Simulation summary

wurtzite GaN [P63mc], F on N's site next to a vacancy of Ga, net spin 2 μB at charge +1 and 1 μB at charge 0 | r2SCAN (remark: the spin is unsure; such barriers missed their lab check, and real ones can be far lower) | Marcus electron-capture barrier, q = +1 1.21 eV | classical activation energy for hole capture at charge 0, from the CC diagram 0.06 eV | hole capture barrier from Marcus theory (initial charge state 0) 0.06 eV
diamond cubic Si [Fd$\bar{3}$m], Pd substitutional (PdSi), spin magnetic moments of 0 and 1 μB in charge states 0 and -1, respectively | HISS (remark: the spin is unsure; the carrier changes its orbital on the way; such barriers missed their lab check, and real ones can be far lower) | Marcus electron-capture barrier, q = 0 0.07 eV
monoclinic Ga$_2$O$_3$, substitutional As on the O site (AsO), O site surrounded by 4 Ga atoms averaging 2.01 Å away, m$_{tot}$(q = +3) = 0 μB, m$_{tot}$(q = +2) = 1 μB, q = +2 not in its ground-state configuration | HISS (remark: it has rearranged away from the named sites; one charge is never the lowest (negative U); the carrier changes its orbital on the way; the host also self-traps holes; from an extrapolated curve; such barriers missed their lab check, and real ones can be far lower) | hole capture barrier from Marcus theory (initial charge state +2) 0.54 eV
monoclinic HfO$_2$ [P2$_1$/c], substitutional Li on the Hf site (LiHf), spin magnetic moments of 3 and 2 μB in charge states +2 and +1, respectively | r2SCAN (remark: the same atoms are lower as another defect; the spin is unsure; one charge would lose its carrier to a band; depends on the cell's size; the host also self-traps holes; from an extrapolated curve; such barriers missed their lab check, and real ones can be far lower) | hole capture barrier from Marcus theory (initial charge state +1) 0.20 eV
beta-Si3N4 [P63/m], Hg on Si's site, net spin 2 μB at charge 0 and 1 μB at charge -1 | HSE06 (remark: such barriers missed their lab check, and real ones can be far lower) | hole capture barrier from Marcus theory (initial charge state -1) 0.04 eV
α-quartz SiO$_2$, substitutional Re on the Si site (ReSi), spin magnetic moments of 2 and 1 μB in charge states +1 and 0, respectively | HSE06 (remark: such barriers missed their lab check, and real ones can be far lower) | Marcus electron-capture barrier, q = +1 1.15 eV | classical activation energy for hole capture at charge 0, from the CC diagram 1.95 eV | hole capture barrier from Marcus theory (initial charge state 0) 1.05 eV
4H-SiC [P63mc], W on Si's site, on the quasi-cubic site of Si, net spin 0 μB at charge +2 and 1 μB at charge +1 | r2SCAN (remark: such barriers missed their lab check, and real ones can be far lower) | Marcus electron-capture barrier, q = +2 1.95 eV | classical activation energy for hole capture at charge +1, from the CC diagram 0.16 eV | hole capture barrier from Marcus theory (initial charge state +1) 0.17 eV